First-principles data

* Ti2CrRh9 (P4/mmm): DFT (r2SCAN) (remark: metallic, and in good metals electrons carry most of the heat) B/G 1.74, v_l 6.35 km/s, shear-wave speed c_s 3.62 km/s, average speed of sound 4.02 km/s, Debye temperature 499 K, minimum lattice thermal conductivity κ_min 1.3 W m-1 K-1
* La₂ZnSn (Fm3̄m): DFT (r2SCAN) (remark: metallic, and in good metals electrons carry most of the heat) B/G 2.36, v_l 3.57 km/s, shear-wave speed c_s 1.86 km/s, average speed of sound 2.08 km/s, Debye temperature 202 K, minimum lattice thermal conductivity κ_min 0.43 W m-1 K-1
* NaScCl₄ (Pbcn): r2SCAN+rVV10 B/G 2.12, v_l 4.07 km/s, shear-wave speed c_s 2.19 km/s, average speed of sound 2.45 km/s, Debye temperature 250 K, minimum lattice thermal conductivity κ_min 0.55 W m-1 K-1
* K₅AuO₂I₂ (Pbam): r2SCAN+rVV10 B/G 1.60, v_l 3.45 km/s, shear-wave speed c_s 2.02 km/s, average speed of sound 2.24 km/s, Debye temperature 222 K, minimum lattice thermal conductivity κ_min 0.46 W m-1 K-1
* Ta₇Fe₆ (R3̄m): DFT (r2SCAN) (remark: metallic, and in good metals electrons carry most of the heat) B/G 2.10, v_l 4.89 km/s, shear-wave speed c_s 2.64 km/s, average speed of sound 2.95 km/s, Debye temperature 357 K, minimum lattice thermal conductivity κ_min 0.94 W m-1 K-1
* YScGa2 (Amm2): DFT (r2SCAN) (remark: metallic, and in good metals electrons carry most of the heat) B/G 1.56, v_l 5.23 km/s, shear-wave speed c_s 3.07 km/s, average speed of sound 3.41 km/s, Debye temperature 362 K, minimum lattice thermal conductivity κ_min 0.81 W m-1 K-1
* Na2TiCl4 (Pbam): r2SCAN+U B/G 2.16, v_l 4.35 km/s, shear-wave speed c_s 2.33 km/s, average speed of sound 2.60 km/s, Debye temperature 273 K, minimum lattice thermal conductivity κ_min 0.62 W m-1 K-1
* Ni2PdCu (P4/mmm): DFT (r2SCAN) (remark: metallic, and in good metals electrons carry most of the heat) B/G 2.52, v_l 5.37 km/s, shear-wave speed c_s 2.74 km/s, average speed of sound 3.07 km/s, Debye temperature 399 K, minimum lattice thermal conductivity κ_min 1.2 W m-1 K-1